Simulation summary

Bi$_{2}$Se$_{2}$Te, 2D form, biaxial strain ε$_{∥}$ = -1% by LDA => E$_{vac}$ − E$_{VBM}$ 6.02 eV
Bi$_{3}$SbTe$_{6}$, 2D form by rev-vdW-DF2 (remark: doubtful) => E$_{vac}$ − E$_{VBM}$ 5.42 eV